crystal  space group  case  method  remark  result
cubic BN (F-43m) with C on 1.56% of the B sites (1.3×10²¹ cm⁻³)  -  periodic array of neutral dopants, at the undoped r2SCAN lattice, site symmetry 3m, no spin-orbit coupling  r²SCAN  not checked against measurements  computed minority-spin in-gap impurity band centroid above the valence band edge 0.08 eV; computed bottom of the dopant-induced minority-spin band in the bandgap, referenced to the top of the valence band -0.15 eV; computed in-gap impurity band (IB) upper edge for minority spin (VBM = 0) 0.35 eV; occupation of the minority-spin impurity band in the band gap 100 %; projection of the spin-down (minority) in-gap impurity band onto the C atom 4 %; combined contribution of the sites adjacent to the C dopant to the spin-minority defect band in the gap 39 %
alpha-Al2O3  R-3c  Os on Al's site, charge +3, spin 1, about C1 symmetry, nucleus: O with 1 Os at 1.83 Å and 3 Al at 1.93 to 2.17 Å, 1.83 Å from the atom with the most spin  HSE  -  a_iso(¹⁷O) -2.57 MHz; anisotropic part b of the ¹⁷O hyperfine interaction (A∥ = a_iso + 2b) -9.03 MHz; spin-up minus spin-down electron count in the atom's Voronoi cell 0.092 electrons; s-orbital spin population in the atom's PAW sphere 0.001 electrons; p contribution to the site's PAW-sphere spin magnetisation 0.059 electrons
amorphous indium-gallium oxide (2:1 In:Ga)  -  O atom (bonded to 3 In and 1 Ga; 2.45 Å from the defect) at an O vacancy holding one H (charge -1; as H on metal; the missing O was bonded to 2 In and 2 Ga; nearest metals In at 1.9 Å, Ga at 2.1 Å, In at 2.2 Å, Ga at 2.3 Å and Ga at 3.4 Å)  LAK on r2SCAN geometries  such values missed their lab check; a learned potential made the glass; it may ionize in a larger cell; metals trap two of the electrons, and in HSE06 such forms are almost never as stable as charge +1; includes a lasting rearrangement of the glass  ¹⁷O QCC (C_Q) 3.88 MHz
4H-SiC  -  As-on-Si substitution adjacent to a vanadium-on-Si substitution, minimum-energy configuration at every charge state  DD-r2SCAN  not checked against measurements  V_rel (q = +1, EF = VBM) 5.6 Å3; relaxation volume (charge state +1, electron reservoir at the CBM) 6.1 Å3; change in formation energy per unit tensile biaxial strain in the (001) plane for charge state +1 with the Fermi level at the valence band maximum -212 meV/%; dE_f/dε for uniaxial stress ∥ [100] (ε > 0 in tension, q = +1, EF = E_VBM, min. over orientations) -95 meV/%; max. dE_f/dε over orientations (uniaxial stress ∥ [100], tensile ε > 0, q = +1, EF = E_VBM) -79 meV/%
monoclinic HfO2  P21/c  Ba on Hf's site next to interstitial H, charge 0, spin 1/2, about C1 symmetry, nucleus: O with 3 Hf at 2.05 to 2.12 Å, 2.65 Å from the atom with the most spin  r2SCAN on HSE06 geometries  this charge is never the stable one  CQ(¹⁷O) -0.54 MHz; spin-up minus spin-down electron count in the atom's Voronoi cell 0.030 electrons
the gas-phase protolysis Mo((CH3)3CN)2(N(CH3)2)2 + CH3OH → Mo((CH3)3CN)2(N(CH3)2)(CH3O) + HN(CH3)2  -  -  PW6B95-D3(BJ)//ωB97X-D3(BJ)  the same calculation in ωB97M-V missed its lab check on transition metals' reaction enthalpies  reaction enthalpy ΔHr (298 K) -25.6 kJ mol⁻¹
Nb₂N  P3̄1m  migration of the Rh interstitial  r²SCAN  not checked against measurements; a lower, disordered structure isn't counted  migration energy in the (001) plane 0.76 eV; migration barrier in all three dimensions 1.81 eV; formation energy of the highest transition state for Rh migration, referenced to bulk Rh 5.89 eV
Ga₂O₃ in the amorphous phase  -  O atom (bonded to 3 Ga at 1.81 to 1.96 Å), pristine, quenched model 8  HSE06 on r2SCAN geometries  such values missed their lab check; a learned potential made the glass  ¹⁷O QCC (C_Q) 5.93 MHz
non-crystalline In–Ga–Zn oxide with [In]:[Ga]:[Zn] = 10:1:1  -  O atom (neighbours Zn at 2.02 Å (which has 4 O), In at 2.05 Å (5 O), In at 2.12 Å (6 O)), defect-free quenched configuration #6, spectral broadening 1 eV, measured ZnO peak used as the energy calibration standard  LAK with a full core hole on r2SCAN geometries  not checked against measurements; a learned potential made the glass  cross section at the 1st of 3 maxima in the O K-edge NEXAFS spectrum 0.89 Mb; O K-edge absorption cross section at the 2nd of 3 peaks 0.92 Mb; O K-edge absorption cross section at the 3rd of 3 peaks 0.42 Mb
GaN(0001) with its top Ga layer fully capped by OH and H₂O in a 3:1 ratio  -  O atom (in C5HF6O2, which has no bond to the surface; bonded to C; accepting 2 H bonds from O; one of 2 alike) of reacted hexafluoroacetylacetone (enol) (split into C5HF6O2 (with no bond to the surface) and H (on O)), at a coverage of 0.95/nm²  PBEsol ΔSCF on r2SCAN+rVV10 geometries  its lab check passed, but had no case like this; the slab has an unscreened polarization field; the surface is metastable, as it has a lower form; the slab's own field lowers the top's lines by roughly 0.2 eV against the substrate's; other products may be lower  O 1s binding energy (referenced to the vacuum level of the adsorbate-free surface, calibrated to one measured line) 536.49 eV
HfZrO₄  Pc  F(O), O site, CN = 1 Hf + 2 Zr, ⟨d⟩ = 2.11 Å, M = 0 μB (q = +1) and 1 μB (q = 0), metastable geometry for q = +1  HISS  such values missed their lab check  vertical optical ionization energy, electron to the conduction band, initial charge state 0 1.63 eV
non-crystalline In–Ga–Zn oxide with [In]:[Ga]:[Zn] = 3:2:1  -  Zn atom (bonded to 5 O at 1.96 to 2.47 Å), pristine, quenched model 4  r²SCAN  such values missed their lab check; a learned potential made the glass  zinc-67 quadrupolar coupling C_Q 12.6 MHz; quadrupolar asymmetry 0.41